chalcopyrite cadmium germanium diarsenide in I-42d, #122, Gd replacing Cd, on 1 of 8 sublattice sites | HSE06 hybrid DFT | calculated widest gap near the Fermi level: 0.525 eV | calculated gap between filled and empty levels: 0.000 eV [measured: undoped CdGeAs2 (I-42d): band gap 0.53 eV (0 K)]
RbAgO2 in C2/c, #15, P replacing O, on 1 of 16 sublattice sites | HSE06 hybrid DFT | calculated widest gap near the Fermi level: 2.258 eV | calculated gap between filled and empty levels: 2.258 eV | net spin moment of the cell: 1 μB | largest spin moment on one atom: 0.483 μB